Computed values

According to r²SCAN+U, VWO₄ (Cmmm, no. 65) has a m(V) of 1.55 Bohr magnetons and a m(W) of 0.50 Bohr magnetons.